Bi₂TiO₅ (Cmc2₁, orthorhombic) / r2SCAN / magnetic moment: 0.00 Bohr magnetons per atom